First-principles data

Formula	Space group	Case	Theory	Remark	Result
NaBa<sub>4</sub>CuC<sub>2</sub>O<sub>10</sub>	I-42m	-	GW (G₀W₀@r2SCAN)	-	calculated widest gap near the Fermi level 3.492 eV; calculated gap between filled and empty levels 3.492 eV
BaTiAs<sub>2</sub>O<sub>8</sub>	P-3	neutral Ti antisite on the As site, 36-atom cell	GGA-PBEsol	doubtful: the cell isn't fully relaxed	net spin moment of the cell 1 μB; largest spin moment on one atom 0.138 μB
ZrMoO4	Cmmm	(100) surface, 6.7 Å film	PBEsol+DMFT	-	largest lasting moment of a d shell in the paramagnet 1.577 μB; largest instantaneous moment of a d shell 2.107 μB
BPSe<sub>4</sub>	P222	As at the Se position (site 1 of 2), 1 in 32	rVV10	doubtful: the cell isn't fully relaxed	net spin moment of the cell 0.000 μB; largest spin moment on one atom 0.000 μB
SrMg11Pt	P-1	neutral Sr-on-Mg antisite (next to 8 Mg and 2 Pt), 26-atom cell, from the pure elements	HSE06 hybrid DFT	doubtful: it includes the strain energy of another functional's geometry	defect formation energy 1.5 eV
La<sub>3</sub>Rh<sub>2</sub>NiSn<sub>3</sub> (10-10) surface	P-62m	6.5 Å film	DFT-LDA	doubtful: it includes the strain energy of another functional's geometry	surface energy 1.3 J/m²
InB<sub>4</sub>N<sub>5</sub>	Cm	-	r2SCAN meta-GGA	-	volume 7 Å³ per atom
PtNi<sub>3</sub> (10-10) surface	R-3m	5.3 Å film	DFT-LDA	-	density of states within about 0.2 eV of the Fermi level 1.918 states/eV per atom; spin polarisation near the Fermi level -72.13 %; largest spin moment on one atom 0.812 μB
SrAg<sub>2</sub>GeS<sub>4</sub> (110) surface	Pmn2<sub>1</sub>	10.6 Å film	HSE06 hybrid DFT	-	calculated smallest direct gap 2.985 eV
Zr2Ag3	P4/nmm	(100) surface, 7.0 Å film	PET-OMat-S (machine-learned potential)	-	surface energy 1.5 J/m²
Ca<sub>3</sub>SiO	Imma	C at the O position, 1 in 6	GGA-PBEsol	-	substitution energy 8.2 eV
Cd7STe6	R3m	neutral Te-on-Cd antisite (site 5 of 7), 42-atom cell, from the pure elements	r2SCAN meta-GGA	-	defect formation energy 2.4 eV
CaZnP	C2/m	(001) surface, 12.5 Å film	HSEsol	-	calculated band gap 1.2 eV
Mg<sub>2</sub>La<sub>3</sub>Pt<sub>2</sub>AuIn (010) surface	Amm2	19.7 Å film	r2SCAN meta-GGA	-	surface energy 1.1 J/m²
Sc<sub>2</sub>RhGeSi (010) surface	C2/m	8.0 Å film	r2SCAN meta-GGA	-	mean distance to the nearest neighbour 2.531 Å; distance between the film's outermost nuclei 6.480 Å; shortest distance between two atoms 2.271 Å
La<sub>3</sub>As<sub>2</sub>S	P-3m1	-	HSE06 hybrid DFT	-	calculated band gap 0.0 eV
MgSc2Hf	R-3m	(10-10) surface, 9.2 Å film	DFT-LDA	-	calculated band gap 0.0 eV
KCr<sub>4</sub>O<sub>8</sub>	I4/m	neutral O vacancy defect (site 1 of 2), 26-atom cell	r2SCAN meta-GGA	-	mean outward shift of the defect site's first shell of neighbours 0.157 Å; largest shift of a host atom 0.211 Å
NbCo<sub>7</sub>	Fm-3m	-	PBEsol+DMFT	-	largest lasting moment of a d shell in the paramagnet 0.772 μB; largest instantaneous moment of a d shell 1.736 μB
Hf₂Ta₂SSe₇	P3m1	V_Se⁰ (site 4 of 7), supercell size: 36 atoms, reference: pure elements	rev-vdW-DF2	doubtful: it includes the strain energy of another functional's geometry	defect formation energy 3.6 eV
BiNbO4	P-1	Zn substituting for Bi (6-fold site), 1 in 4	GGA-PBEsol	doubtful: the moment doesn't fit the electron count, so bands are partly filled on this k-mesh	net spin moment of the cell 0.847 μB; largest spin moment on one atom 0.135 μB
Sr<sub>2</sub>CdO<sub>3</sub> (001) surface	Immm	10.4 Å film	r2SCAN meta-GGA	-	calculated band gap 1.6 eV
Hf2TiNi2	Immm	-	vdW-DF3-opt2	-	density of states within about 0.2 eV of the Fermi level 1.044 states/eV per atom
CaMg<sub>3</sub>Zn (010) surface	P2<sub>1</sub>/m	8.5 Å film	BEEF-vdW	doubtful: it includes the strain energy of another functional's geometry	surface energy 0.7 J/m²
Nb<sub>4</sub>W<sub>2</sub>C<sub>5</sub>	C2	-	GGA-PBEsol	-	energy of formation -0.5 eV per atom
Pd<sub>2</sub>AuGa<sub>2</sub>	P4/mbm	-	HSE06 hybrid DFT	-	density of states within about 0.2 eV of the Fermi level 0.239 states/eV per atom
YSc<sub>6</sub>InN<sub>8</sub>	P4/mmm	-	HSE06 hybrid DFT	-	calculated widest gap near the Fermi level 1.249 eV; calculated gap between filled and empty levels 1.249 eV
Sc4Ni2GaGe4	C2/m	(110) surface, 11.4 Å film	HSE06 hybrid DFT	-	calculated band gap 0.0 eV
half-Heusler ZrNiGe	F-43m	(110) surface, 8.2 Å film	HSE06 hybrid DFT	doubtful: it includes the strain energy of another functional's geometry	surface energy 2.3 J/m²
Ge4SSe3	Cmc21	-	HSE06 hybrid DFT	doubtful: it includes the strain energy of another functional's geometry	energy of formation -0.2 eV per atom
Al	I4/mmm	substitutional Cd atom, 1 in 36	GGA-PBEsol	-	substitution energy 0.5 eV
Mo<sub>2</sub>Ru<sub>3</sub>Ni	Cm	-	r2SCAN meta-GGA	-	density of states within about 0.4 eV of the Fermi level 0.973 states/eV per atom